Calculated properties

rev-vdW-DF2 run on p(2×2)-O on Ru(0001) at a quarter monolayer in hcp hollows, band of the Hf-N stretch of N bonded to two C and Hf (mixed with the rock of CH3 bonded to N; the higher in wavenumber of 2 such; one mode per cell) at the reacting site after the step Hf(NMe2)4 → Hf(NMe2)3* + NMe2*, simulation cell of 1.0 nm² (remark: the product may have lower forms) finished: mean bond length ⟨r⟩ of the stretching bonds = 2.066 angstrom